Computed values

With DFT (PBEsol), we obtain for ZrTa2MoSi2 (Cm, #8) a density of states N(E) averaged over approximately EF ± 0.2 eV of 0.611 states/eV per atom, a polycrystalline shear modulus in the Voigt-Reuss-Hill approximation of 111.6 GPa, an isotropic Young's modulus in the Voigt–Reuss–Hill (VRH) scheme of 283.3 GPa, a direction-averaged Drude plasma frequency of 2.778 eV, a mean ρ0 × λ over crystal directions of 21.85 10⁻¹⁶ Ω m² and a ν (Hill average) of 0.269.
Calculations on LaTaAsO (P4/nmm) (on the lattice of LaTaPO) with DFT (PBEsol) yield a density of states N(E) averaged over approximately EF ± 0.2 eV of 0.445 states/eV per atom.
With v2-sregTM, we obtain for Rh4Ni (I4/m, #87) a density of states N(E) averaged over approximately EF ± 0.2 eV of 1.510 states/eV per atom.
Calculations on Ta2TiNb3 (R-3m, #166) with LAK yield a density of states N(E) averaged over approximately EF ± 0.2 eV of 1.046 states/eV per atom.
Calculations on Ta2NbAsP2 (Amm2, #38) with hybrid DFT (HSE06) yield a density of states N(E) averaged over approximately EF ± 0.2 eV of 0.132 states/eV per atom, a polycrystalline shear modulus in the Voigt-Reuss-Hill approximation of 132.2 GPa, an isotropic Young's modulus in the Voigt–Reuss–Hill (VRH) scheme of 326.5 GPa, a ν (Hill average) of 0.235, a longitudinal wave velocity of the polycrystalline aggregate of 6.138 km/s and an isotropic aggregate VS of 3.614 km/s.
Calculations on Au7Rh (Fm-3m, #225) with hybrid DFT (HSE06) yield a density of states N(E) averaged over approximately EF ± 0.2 eV of 0.430 states/eV per atom.
With rVV10, we obtain for VS2 (R-3m, #166) (ε_biax = -0.8% in the (0001) plane) a density of states N(E) averaged over approximately EF ± 0.2 eV of 0.611 states/eV per atom, an average electron speed at the Fermi level of 3.211 10⁵ m/s, a spin polarisation near the Fermi level of 3.19 %, a largest atomic spin magnetic moment of 0.425 μ_B, an E_strain of 3.124 meV/atom and a direction-averaged in-plane stress σip (positive for tension) of -2.044 GPa.
Calculations on Y2PtPdP2 (P-6m2) with HSE12s yield a density of states N(E) averaged over approximately EF ± 0.2 eV of 0.319 states/eV per atom.
Calculations on TaGeSi (I4mm, #107) with DFT (r2SCAN) yield a density of states N(E) averaged over approximately EF ± 0.2 eV of 0.259 states/eV per atom, an average electron speed at the Fermi level of 8.297 10⁵ m/s, a direction-averaged Drude plasma frequency of 5.862 eV, an unscreened plasma energy in the basal plane of 6.252 eV, a c-axis unscreened plasma energy of 4.990 eV and a mean ρ0 × λ over crystal directions of 13.10 10⁻¹⁶ Ω m².
Calculations on LiMgPdSn-type MnCoNiAl with r²SCAN+rVV10 yield a density of states N(E) averaged over approximately EF ± 0.2 eV of 0.201 states/eV per atom, an average electron speed at the Fermi level of 8.046 10⁵ m/s, a spin polarisation near the Fermi level of 97.30 % and a largest atomic spin magnetic moment of 3.410 μ_B.
Calculations on CoPdNi2 (R3m, #160) (ε_biax = +2.4% in the (0001) plane) with LDA+SOC yield a density of states N(E) averaged over approximately EF ± 0.2 eV of 1.367 states/eV per atom, a largest atomic spin magnetic moment of 1.761 μ_B and a magnitude of the largest atomic orbital magnetic moment of 0.095 μ_B.
Calculations on CaCdAgIn (F-43m, #216) with LDA (VWN) yield a density of states N(E) averaged over approximately EF ± 0.2 eV of 0.348 states/eV per atom and an average electron speed at the Fermi level of 8.852 10⁵ m/s.
With DFT (LDA), we obtain for ordered VS0.5Se0.5Te (R3m, #160) a density of states N(E) averaged over approximately EF ± 0.2 eV of 0.675 states/eV per atom, a spin polarisation near the Fermi level of -49.47 % and a largest atomic spin magnetic moment of 0.801 μ_B.
Calculations on Ta2NbN3 (Amm2, #38) with DFT (r2SCAN) yield a density of states N(E) averaged over approximately EF ± 0.2 eV of 0.034 states/eV per atom.
Calculations on Pt2Cu5Ni (I4/mmm) (+2% biaxial strain in the (100) plane) with BEEF-vdW (remark: doubtful: the average over energy may be far from the value at the Fermi level itself, and can even change the other way) yield a density of states N(E) averaged over approximately EF ± 0.2 eV of 0.714 states/eV per atom.
With DFT (r2SCAN), we obtain for TiRh2 (Cmmm, #65) (ε_biax = +0.5% in the (001) plane) a density of states N(E) averaged over approximately EF ± 0.2 eV of 0.653 states/eV per atom, an E_strain of 0.779 meV/atom and a direction-averaged in-plane stress σip (positive for tension) of 1.633 GPa.